First-principles data

We ran PBEsol on tetragonal Cu2ZnI4 (space group I-42m) (uniaxially strained by +1% along [100]) and found that its static permittivity is 7. When orthorhombic AuAgIn3Sn (space group Pmm2) (at p = 1.5 GPa) is calculated with HISS, the volume is 24 Å³/atom.